{"formula": "Ga3ScY2O9", "sg": "P63", "xc": "PBEsol", "formation energy referenced to the P63cm phases of YGaO3 and ScGaO3 [meV per atom]": 0.454}